Computed values

zircon-type ZrSiO4, W_i diffusion, path: the lowest for long-range travel along one line, charge +2
functional: DFT-HSE06
remark: a change of spin could lower the barrier; the supercell may bias an open shell's anisotropy; not checked against measurements
slope of migration energy vs. tensile biaxial strain in the (001) plane: -159 meV/%
minimum strain derivative of the migration barrier over orientations, uniaxial stress along [100] (tensile strain positive): -82 meV/%
upper limit over orientations of the slope of hopping barrier versus tensile strain, uniaxial loading along [100]: -70 meV/%